Simulation summary

r2SCAN gives the C15b Laves phase SnCu₄Mg(311) surface a specific surface energy of 1.39 J m⁻². r2SCAN gives PtY₃ (Pnma) a formation energy per atom of -0.76 eV per atom. r2SCAN+rVV10 gives the Sn₂HgMgAs₄(100) surface (I4̄) (remark: perhaps lowered by a distortion) a specific surface energy of 0.68 J m⁻². r2SCAN+U gives W₂Y₅O₁₂ (C2/m) a formation energy per atom of -3.38 eV per atom. r2SCAN+rVV10 gives Ba2Ag2HfSe5 (C2/m) an average volume per atom of 26.3 Å^3/atom. r2SCAN predicts that Hf₂CsSb₃O₁₂ (R3̄c) has a calculated E_gap of 3.73 eV. HSE06 predicts that double perovskite UMgSr₂O₆ has a calculated direct gap Eg^dir of 4.04 eV. r2SCAN predicts that the Al₃BC(202̄1) surface (P6₃/mmc) (remark: may be polar) has a specific surface energy of 1.98 J m⁻². derived from HSE06, and from the study of doping limits (r2SCAN+rVV10, against HSE06's band edges) gives wurtz-kesterite ZnAg₂SiS₄ an energy difference between the n-type and p-type doping limits of 1.42 eV. r2SCAN+rVV10 gives the Ir₂Y₅Te₂(100) surface (Cmce) a workfunction of 3.89 eV. r2SCAN predicts that the CoFeTi₂Sb₂(112̄3) surface (R3m) has a specific surface energy of 1.79 J m⁻². r2SCAN+rVV10 predicts that tarbuttite (Zn₂PO₅H) has a shear modulus of 37 GPa and a Young's modulus E of 95 GPa.